Q: What does PET-OMat-S (machine-learned potential) give for Pb2FeTaO6 (space group Pmm2) (-2% biaxial strain in the (010) plane) (remark: not the ground state)?
A: The energy relative to the unstrained cell is 8.513 meV/atom and the mean in-plane stress, positive in tension is -5.479 GPa.

Q: What does r2SCAN+rVV10 give for PbBr2 (space group Pnma) (-2% uniaxial strain along [100])?
A: The energy relative to the unstrained cell is 1.077 meV/atom and the uniaxial stress, positive in tension is -0.426 GPa.